Calculated properties

At the r2SCAN+rVV10 level, Cr2ReO6 (space group P42/mnm) shows an energy of formation of -2.17 eV/atom.